formula	symmetry	theory	result
LaAu₂Sb	Pmmn, orthorhombic	r2SCAN	ΔHf -0.76 eV atom⁻¹
Ta5Ru6Rh	Immm	r2SCAN	real part of the dielectric constant at a wavelength of 633 nm 21; dielectric loss factor ε″ at 633 nm wavelength 31
Ta₃Ru	Pm3̄n, cubic	r2SCAN	ε2^inter(0.5 eV) 65; ε2^inter(0.75 eV) 63; ε2^inter(1 eV) 49; ε2^inter(1.25 eV) 34; ε2^inter(1.5 eV) 38; ε2^inter(2 eV) 40
Rb2S5	P212121	r²SCAN+SOC	magnitude of the valence-band spin splitting 0.00 meV; energy separation of the spin-split conduction bands 4 meV